| compound | symmetry | method | result |
|---|---|---|---|
| CoHf4P | P4/mcc, No. 124 | DFT (r2SCAN) | rms displacement along one axis at 298 K (Hf) 0.073 Å; rms displacement along one axis at 298 K (Co) 0.080 Å; rms displacement along one axis at 298 K (P) 0.082 Å |
| Bi2CoRuO8 | Cmmm | r2SCAN+U | rms displacement along one axis at 298 K (Bi) 0.063 Å; rms displacement along one axis at 298 K (Co) 0.072 Å; rms displacement along one axis at 298 K (Ru) 0.056 Å; rms displacement along one axis at 298 K (O) 0.085 Å |
| SrMgSn | Pnma | DFT (r2SCAN) | rms displacement along one axis at 298 K (Sr) 0.107 Å; rms displacement along one axis at 298 K (Mg) 0.113 Å; rms displacement along one axis at 298 K (Sn) 0.097 Å |
| Cs2Mn3S4 | Ibam, No. 72 | r2SCAN+rVV10 | rms displacement along one axis at 298 K (Cs) 0.132 Å; rms displacement along one axis at 298 K (Mn) 0.109 Å; rms displacement along one axis at 298 K (S) 0.111 Å |
| ordered Mg0.5Cd0.5Te | P-4m2, No. 115 | r2SCAN+rVV10 | rms displacement along one axis at 298 K (Mg) 0.144 Å; rms displacement along one axis at 298 K (Cd) 0.152 Å; rms displacement along one axis at 298 K (Te) 0.131 Å |
| CaF5Ga | C2/c, No. 15 | DFT (r2SCAN) | rms displacement along one axis at 298 K (Ca) 0.086 Å; rms displacement along one axis at 298 K (Ga) 0.077 Å; rms displacement along one axis at 298 K (F) 0.139 Å |
| LaNOSr | Pmma, No. 51 | DFT (r2SCAN) | rms displacement along one axis at 298 K (Sr) 0.087 Å; rms displacement along one axis at 298 K (La) 0.083 Å; rms displacement along one axis at 298 K (O) 0.100 Å; rms displacement along one axis at 298 K (N) 0.100 Å |
| CoCr3Mg2S8 | R-3m, No. 166 | DFT (r2SCAN) | rms displacement along one axis at 298 K (Mg) 0.091 Å; rms displacement along one axis at 298 K (Co) 0.072 Å; rms displacement along one axis at 298 K (Cr) 0.077 Å; rms displacement along one axis at 298 K (S) 0.082 Å |
| Be2CaN2 | I4/mcm, No. 140 | DFT (r2SCAN) | rms displacement along one axis at 298 K (Ca) 0.082 Å; rms displacement along one axis at 298 K (Be) 0.076 Å; rms displacement along one axis at 298 K (N) 0.082 Å |
| O6RhTeY | P-31c, No. 163 | DFT (r2SCAN) | rms displacement along one axis at 298 K (Y) 0.067 Å; rms displacement along one axis at 298 K (Rh) 0.055 Å; rms displacement along one axis at 298 K (Te) 0.055 Å; rms displacement along one axis at 298 K (O) 0.077 Å |
| Cl11Hg5Tl | C2/m, No. 12 | r2SCAN+rVV10 | rms displacement along one axis at 298 K (Tl) 0.258 Å; rms displacement along one axis at 298 K (Hg) 0.170 Å; rms displacement along one axis at 298 K (Cl) 0.171 Å |
| MnAl2Te4 | I-4 | r2SCAN+rVV10 | rms displacement along one axis at 298 K (Mn) 0.128 Å; rms displacement along one axis at 298 K (Al) 0.117 Å; rms displacement along one axis at 298 K (Te) 0.117 Å |
| O12P3Sb2 | R-3, No. 148 | DFT (r2SCAN) | rms displacement along one axis at 298 K (Sb) 0.077 Å; rms displacement along one axis at 298 K (P) 0.083 Å; rms displacement along one axis at 298 K (O) 0.120 Å |
| In3LaS6 | P2_1/m, No. 11 | DFT (r2SCAN) | rms displacement along one axis at 298 K (La) 0.090 Å; rms displacement along one axis at 298 K (In) 0.110 Å; rms displacement along one axis at 298 K (S) 0.099 Å |
| AgIn3P2Se2 | P-4m2, No. 115 | r2SCAN+rVV10 | rms displacement along one axis at 298 K (Ag) 0.218 Å; rms displacement along one axis at 298 K (In) 0.112 Å; rms displacement along one axis at 298 K (P) 0.103 Å; rms displacement along one axis at 298 K (Se) 0.141 Å |
| C4FeY2 | Ibam, No. 72 | DFT (r2SCAN) | rms displacement along one axis at 298 K (Y) 0.069 Å; rms displacement along one axis at 298 K (Fe) 0.067 Å; rms displacement along one axis at 298 K (C) 0.075 Å |